Calculated properties

PBEsol with a finer k-mesh on r2SCAN+rVV10 geometries gives a T-phase (P4mm) PbTiO3 (001) layer between two grounded Pt (001) contacts (17 cation planes thick, ending in TiO2, fcc Pt strained to fit the film, abrupt single-domain model, with Sn in place of all the outermost cations at its top interface, at the bottom electrode) (remark: the same calculation in r2SCAN+rVV10 missed its lab check; carriers spilled into the film in r2SCAN+rVV10, so barriers and fields reflect a pinned band edge, not the interface; includes any change in the interface's bonding) an n-type SBH difference between polarization states (away from minus toward the electrode) of 0.66 eV.
PBEsol with a finer k-mesh on r2SCAN+rVV10 geometries gives a T-phase (P4mm) KNbO3 (001) layer between two grounded Pt (001) contacts (17 cation planes thick, ending in KO, fcc Pt strained to fit the film, abrupt single-domain model) (remark: the same calculation in r2SCAN+rVV10 missed its lab check; a band edge may be pinned at the Fermi level; includes any change in the interface's bonding) an n-type SBH difference between polarization states (away from minus toward the electrode) of 0.76 eV.
r2SCAN+rVV10 predicts that a Pca2_1 Hf0.5Zr0.5O2(111) ferroelectric capacitor with Au(111) electrodes under short-circuit boundary conditions (6 cation planes thick, ordered alloy, fcc Au strained to fit the film, abrupt single-domain model, polarization counted from cubic fluorite) (remark: this method missed its lab check; the electrode is strained by up to 7.2%; an electrode reconstructed; includes any change in the interface's bonding) has an n-type SBH difference between polarization states (away from minus toward the electrode) of 0.36 eV, a thick-film-scaled ΔΦB for electrons (P away from electrode − P toward electrode) of 0.43 eV and an effective screening length of 0.060 Å.
LDA on r2SCAN+rVV10 geometries predicts that a short-circuited Mo(110)/Hf0.5Zr0.5O2(001)/Mo(110) capacitor with a polar Pca2_1 film (8 cation planes thick, ordered alloy, bcc Mo strained to fit the film, abrupt single-domain model, polarization counted from cubic fluorite, with 1 O added for each outermost cation at its top interface, at the bottom electrode) (remark: the same calculation in r2SCAN+rVV10 missed its lab check; includes any change in the interface's bonding) has an n-type SBH difference between polarization states (away from minus toward the electrode) of 0.17 eV.
LDA on r2SCAN+rVV10 geometries predicts that a short-circuited W(110)/Hf0.5Zr0.5O2(001)/W(110) capacitor with a polar Pca2_1 film (8 cation planes thick, ordered alloy, bcc W strained to fit the film, abrupt single-domain model, polarization counted from cubic fluorite, with 1/2 F added for each outermost cation at its top interface, at the top electrode) (remark: the same calculation in r2SCAN+rVV10 missed its lab check; includes any change in the interface's bonding) has an n-type SBH difference between polarization states (away from minus toward the electrode) of -0.45 eV.
TASK on r2SCAN+rVV10 geometries predicts that a wurtzite Al0.67Sc0.33N(0001) capacitor with short-circuited Pt(111) electrodes (8 cation planes thick, ordered alloy with zigzag chains of the rarer cation, fcc Pt strained to fit the film, abrupt single-domain model) (remark: the same calculation in r2SCAN+rVV10 missed its lab check; includes any change in the interface's bonding) has an n-type SBH difference between polarization states (away from minus toward the electrode) of -0.37 eV.
TASK on r2SCAN+rVV10 geometries gives a short-circuited Ru(0001)/Hf0.5Zr0.5O2(111)/Ru(0001) capacitor with a polar Pca2_1 film (6 cation planes thick, ordered alloy, hcp Ru strained to fit the film, abrupt single-domain model, polarization counted from cubic fluorite, with 1/2 H added for each outermost cation at its top interface, at the bottom electrode) (remark: the same calculation in r2SCAN+rVV10 missed its lab check; includes any change in the interface's bonding) an n-type SBH difference between polarization states (away from minus toward the electrode) of -0.20 eV.
LDA on r2SCAN+rVV10 geometries gives a wurtzite Al0.67Sc0.33N(0001) capacitor with short-circuited Al(111) electrodes (6 cation planes thick, ordered alloy with zigzag chains of the rarer cation, fcc Al strained to fit the film, abrupt single-domain model) (remark: the same calculation in r2SCAN+rVV10 missed its lab check; the film is so thin that its interfaces distort its middle; an electrode reconstructed; includes any change in the interface's bonding) an n-type SBH difference between polarization states (away from minus toward the electrode) of -0.15 eV.
PBEsol on r2SCAN+rVV10 geometries predicts that a shorted parallel-plate capacitor made of (0001)-oriented WZ AlN and (001)-oriented, aluminum-terminated CoAl electrodes (8 cation planes thick, CsCl-type CoAl strained to fit the film, abrupt single-domain model) (remark: the same calculation in r2SCAN+rVV10 missed its lab check; includes any change in the interface's bonding) has an n-type SBH difference between polarization states (away from minus toward the electrode) of -1.04 eV.
TASK on r2SCAN+rVV10 geometries gives a wurtzite AlN(0001) capacitor with short-circuited Mo(110) electrodes (12 cation planes thick, bcc Mo strained to fit the film, abrupt single-domain model) (remark: the same calculation in r2SCAN+rVV10 missed its lab check; includes any change in the interface's bonding) an n-type SBH difference between polarization states (away from minus toward the electrode) of -0.69 eV.
LDA on r2SCAN+rVV10 geometries gives a shorted ferroelectric capacitor with P4mm PbTiO3(001) meeting the terminal Ni plane of NiAl(001) at both interfaces (17 cation planes thick, ending in PbO, CsCl-type NiAl strained to fit the film, abrupt single-domain model) (remark: the same calculation in r2SCAN+rVV10 missed its lab check; a band edge may be pinned at the Fermi level; includes any change in the interface's bonding) an n-type SBH difference between polarization states (away from minus toward the electrode) of 0.65 eV.
LDA on r2SCAN+rVV10 geometries gives a short-circuited W(110)/HfO2(001)/W(110) capacitor with a polar Pca2_1 film (6 cation planes thick, bcc W strained to fit the film, abrupt single-domain model, polarization counted from cubic fluorite) (remark: the same calculation in r2SCAN+rVV10 missed its lab check; the film is so thin that its interfaces distort its middle; includes any change in the interface's bonding) an n-type SBH difference between polarization states (away from minus toward the electrode) of -0.23 eV.